Calculated properties

SrBiO2(NO3) (space group Cmcm); DFT (r2SCAN); magnetic moment 0.00 μB/atom
Sb2TeS5(101) surface (space group Pmmn); r2SCAN+rVV10; surface energy 0.22 J/m2